{"compound": "NbW", "space_group": "P21/m", "system": "at 12 GPa", "method": "LDA (VWN)", "remark": "doubtful: it includes the strain energy of another functional's geometry", "enthalpy relative to the Cmmm phase [meV/atom]": 0.110}